First-principles data

## Zr2N2BrI in Pmm2
HSE06+D3 results
length of lattice vector a: 3.660 Å
unit cell dimension b: 4.091 Å
unit-cell parameter c: 9.339 Å
mass per unit volume: 4.955 g/cm³
average nearest-neighbour interatomic distance: 2.376 Å
average distance between Br and its 2 nearest neighbours: 2.770 Å

## ordered In0.5Al0.5N in Pmm2, silicon-for-indium substitution (Si_{In}) (site 1 of 2), 1/12 substitution
r²SCAN results
length of lattice vector a: 3.267 Å
unit cell dimension b: 10.00 Å
unit-cell parameter c: 4.616 Å
mean dopant–neighbour distance over the 4 closest atoms: 1.782 Å
atomic volume change ΔΩ/Ω0: -1.653 %

## CrPd3Au2 in C2/m, W substituting for Cr, 1 in 6
r²SCAN results
remark: not the ground state
length of lattice vector a: 4.056 Å
unit cell dimension b: 12.19 Å
unit-cell parameter c: 7.638 Å
mean dopant–neighbour distance over the 12 closest atoms: 2.747 Å
atomic volume change ΔΩ/Ω0: 0.188 %

## MnCo2Ge in Fm-3m
GGA-PBEsol results
length of lattice vector a: 5.653 Å
experiment: a = 5.745 Å (Cu2MnAl type)

## UCu2As2 in P-3m1
GGA-PBEsol results
length of lattice vector a: 4.002 Å
unit-cell parameter c: 6.470 Å

## K3TaSe2Po2 in Fmm2, W substituting for Ta, 1 in 4
r²SCAN results
length of lattice vector a: 11.16 Å
unit cell dimension b: 12.45 Å
unit-cell parameter c: 8.700 Å
mean dopant–neighbour distance over the 2 closest atoms: 2.338 Å
atomic volume change ΔΩ/Ω0: -0.431 %

## MgLaCu in P-62m
r²SCAN results
remark: doubtful: the k-mesh, or the interpolation on it, may be too coarse
length of lattice vector a: 7.837 Å
unit-cell parameter c: 4.037 Å
experiment: a = 7.732 Å (ZrNiAl type)

## Mo2VReS8 in Cm, antimony-for-sulfur substitution (Sb_{S}) (site 6 of 8), 1/16 substitution
r²SCAN+D3(BJ) results
length of lattice vector a: 24.90 Å
unit cell dimension b: 3.165 Å
unit-cell parameter c: 5.495 Å
mean dopant–neighbour distance over the 3 closest atoms: 2.770 Å
atomic volume change ΔΩ/Ω0: 1.654 %

## MgV2O4 in I41/amd
r²SCAN results
remark: not the ground state
length of lattice vector a: 5.932 Å
unit-cell parameter c: 8.393 Å

## MgSc3Pd12 in P4/mmm
r²SCAN results
length of lattice vector a: 3.965 Å
unit-cell parameter c: 15.85 Å

## In2SiO5 in P-1, magnesium-for-indium substitution (Mg_{In}) (site 4 of 4), 1/8 substitution
r²SCAN results
length of lattice vector a: 6.248 Å
unit cell dimension b: 7.647 Å
unit-cell parameter c: 8.621 Å
mean dopant–neighbour distance over the 6 closest atoms: 2.122 Å
atomic volume change ΔΩ/Ω0: -1.178 %

## fcc Co
r²SCAN results
length of lattice vector a: 3.514 Å
experiment: a = 3.54 Å (γ, fcc, high-temperature phase)

## K2AcBiSe4 in P2/m, lanthanum-for-actinium substitution (La_{Ac}), 1/4 substitution
r²SCAN results
length of lattice vector a: 7.633 Å
unit cell dimension b: 4.422 Å
unit-cell parameter c: 8.087 Å
mean dopant–neighbour distance over the 6 closest atoms: 3.030 Å
atomic volume change ΔΩ/Ω0: -0.852 %

## Sc3CoAu2 in P4/mmm, zinc-for-gold substitution (Zn_{Au}), x_Zn = 5.56%
GGA-PBEsol results
length of lattice vector a: 3.196 Å
unit-cell parameter c: 10.23 Å
mean dopant–neighbour distance over the 14 closest atoms: 3.040 Å
atomic volume change ΔΩ/Ω0: -0.373 %

## orthorhombic CaF2, strontium-for-calcium substitution (Sr_{Ca}), 1/8 substitution
HSE results
length of lattice vector a: 6.011 Å
unit cell dimension b: 3.641 Å
unit-cell parameter c: 7.071 Å
mean dopant–neighbour distance over the 7 closest atoms: 2.461 Å
atomic volume change ΔΩ/Ω0: 2.634 %

## K3NaAg2As2 in Pm, calcium-for-potassium substitution (Ca_{K}) (next to 4 Ag, 4 As, 4 K and 3 Na), 1/12 substitution
r²SCAN results
length of lattice vector a: 6.218 Å
unit cell dimension b: 5.871 Å
unit-cell parameter c: 6.261 Å
mean dopant–neighbour distance over the 15 closest atoms: 3.603 Å
atomic volume change ΔΩ/Ω0: -1.451 %

## YMnPt6 in P4/mmm, copper-for-platinum substitution (Cu_{Pt}) (next to 4 Mn and 8 Pt), 1/24 substitution
r²SCAN results
length of lattice vector a: 4.015 Å
unit-cell parameter c: 7.956 Å
mean dopant–neighbour distance over the 12 closest atoms: 2.751 Å
atomic volume change ΔΩ/Ω0: -0.533 %

## Sr2CuGa in R3m
r²SCAN results
length of lattice vector a: 4.392 Å
unit-cell parameter c: 24.14 Å

## MgWRh6 in P4/mmm, Al substituting for Mg, 1 in 4
r²SCAN results
length of lattice vector a: 5.427 Å
unit-cell parameter c: 3.816 Å
mean dopant–neighbour distance over the 12 closest atoms: 2.700 Å
atomic volume change ΔΩ/Ω0: -0.436 %

## NiAuAgIn2 in P3m1
r²SCAN results
length of lattice vector a: 4.467 Å
unit-cell parameter c: 5.509 Å
mass per unit volume: 10.35 g/cm³
average nearest-neighbour interatomic distance: 2.682 Å
average distance between Ni and its 11 nearest neighbours: 2.815 Å

## HfNb2TiO8 in C2
r²SCAN results
length of lattice vector a: 5.586 Å
unit cell dimension b: 10.05 Å
unit-cell parameter c: 5.583 Å

## NbCo6Al5 in Cmmm
GGA-PBEsol results
length of lattice vector a: 4.068 Å
unit cell dimension b: 12.19 Å
unit-cell parameter c: 5.714 Å

## Ti2V2CN3 in R-3m, oxygen-for-nitrogen substitution (O_{N}) (next to 6 V), 1/12 substitution
r²SCAN results
length of lattice vector a: 2.960 Å
unit-cell parameter c: 29.23 Å
mean dopant–neighbour distance over the 6 closest atoms: 2.255 Å
atomic volume change ΔΩ/Ω0: 0.647 %

## α-cristobalite GeO2 in P41212
HSE results
length of lattice vector a: 5.091 Å
unit-cell parameter c: 7.227 Å
experiment: a = 4.99, c = 7.06 Å (α-cristobalite type)

## GeS2 in I-42d, rhenium-for-germanium substitution (Re_{Ge}), 1/10 substitution
r²SCAN results
length of lattice vector a: 5.646 Å
unit-cell parameter c: 9.176 Å
mean dopant–neighbour distance over the 4 closest atoms: 2.224 Å
atomic volume change ΔΩ/Ω0: 1.101 %

## WRu2Ga in P4/mmm, aluminum-for-gallium substitution (Al_{Ga}), 1/8 substitution
r²SCAN results
length of lattice vector a: 2.985 Å
unit-cell parameter c: 6.306 Å
mean dopant–neighbour distance over the 8 closest atoms: 2.593 Å
atomic volume change ΔΩ/Ω0: -0.086 %

## TlTaF6 in R-3m
GGA-PBEsol results
length of lattice vector a: 7.764 Å
unit-cell parameter c: 7.822 Å
mass per unit volume: 6.091 g/cm³
average nearest-neighbour interatomic distance: 2.034 Å
minimum atomic pair distance r_min: 1.904 Å

## Cu2SiS3 in Cmc21, vanadium-for-silicon substitution, 1/6 substitution
r²SCAN results
length of lattice vector a: 10.92 Å
unit cell dimension b: 6.364 Å
unit-cell parameter c: 6.066 Å
mean dopant–neighbour distance over the 4 closest atoms: 2.256 Å
atomic volume change ΔΩ/Ω0: 0.680 %

## Cs4AuHCl2 in P2/m, iodine-for-chlorine substitution (I_{Cl}) (site 1 of 2), 1/8 substitution
HSE results
length of lattice vector a: 8.704 Å
unit cell dimension b: 4.992 Å
unit-cell parameter c: 8.670 Å
mean dopant–neighbour distance over the 6 closest atoms: 3.822 Å
atomic volume change ΔΩ/Ω0: 1.747 %

## Cd3STe2 in P3m1, phosphorus-for-sulfur substitution (P_{S}), 1/4 substitution
r²SCAN results
length of lattice vector a: 4.434 Å
unit-cell parameter c: 11.14 Å
mean dopant–neighbour distance over the 4 closest atoms: 2.526 Å
atomic volume change ΔΩ/Ω0: -0.477 %

## SnGe2SSe2 in P3m1
r²SCAN results
length of lattice vector a: 3.952 Å
unit-cell parameter c: 21.56 Å

## InGa3Al2N6 in C2
r²SCAN results
length of lattice vector a: 10.11 Å
unit cell dimension b: 4.542 Å
unit-cell parameter c: 6.410 Å